{"compound": "Cs2GeBr5I", "space_group": "I4mm, #107", "method": "PBEsol", "C44 [GPa]": 8.02, "largest normal-mode wavenumber at the simulation cell's Brillouin-zone center [cm⁻¹]": 215.2, "ν_VRH": 0.271, "longitudinal sound velocity v_l (polycrystalline) [km/s]": 2.041, "polycrystalline transverse sound velocity [km/s]": 1.145, "Debye temperature (elastic) [K]": 115.9}
{"compound": "AuRh2La2", "space_group": "P4/mbm, #127", "method": "SevenNet-l3i5 (machine-learned potential)", "C44 [GPa]": 11.26, "ν_VRH": 0.416, "longitudinal sound velocity v_l (polycrystalline) [km/s]": 3.289, "polycrystalline transverse sound velocity [km/s]": 1.249, "Debye temperature (elastic) [K]": 148.8}
{"compound": "Ru5NbTa2Ti2", "space_group": "P4/mmm, #123", "method": "MACE-MPA-0 (machine-learned potential)", "C44 [GPa]": 43.23, "ν_VRH": 0.362, "longitudinal sound velocity v_l (polycrystalline) [km/s]": 5.145, "polycrystalline transverse sound velocity [km/s]": 2.392, "Debye temperature (elastic) [K]": 321.5}
{"compound": "Zn3Ni4Fe", "space_group": "P4/mmm, #123", "method": "SevenNet-0 (machine-learned potential)", "C44 [GPa]": 64.77, "ν_VRH": 0.378}
{"compound": "GaGeTe3", "space_group": "P-31m, #162", "method": "r2SCAN+D3(BJ)", "C44 [GPa]": 6.45, "ν_VRH": 0.279}
{"compound": "NiMo2Ti3", "space_group": "P4/mmm, #123", "method": "SevenNet-0 (machine-learned potential)", "C44 [GPa]": 11.06, "ν_VRH": 0.446}
{"compound": "Al3B4N7", "space_group": "R3m, #160", "method": "PET-OMat-S (machine-learned potential)", "C44 [GPa]": 142.0, "ν_VRH": 0.234, "Vickers hardness (empirical model) [GPa]": 25.05}
{"compound": "Fe2P-type Pd2Ge", "method": "PET-OMat-S (machine-learned potential)", "C44 [GPa]": 73.52, "ν_VRH": 0.390, "longitudinal sound velocity v_l (polycrystalline) [km/s]": 4.367, "polycrystalline transverse sound velocity [km/s]": 1.854, "Debye temperature (elastic) [K]": 250.7}